Computed values

the gas-phase formation of VHCl3 and AlH2Cl from VCl4 and AlH3 via ligand exchange was studied in r²SCAN-D4//ωB97X-D3(BJ) (remark: not checked against measurements), where its reaction enthalpy at 298 K equals -17.8 kJ/mol.

the gas-phase dissociation Mo(NtBu)2F2⁺ → Mo(NtBu)F2 + NtBu⁺ (rearranged) was studied in ωB97M-V//ωB97X-D3(BJ) (remark: not checked against measurements; the double hybrid and the other functionals disagree), where its dissociation energy at 0 K equals 2.11 eV.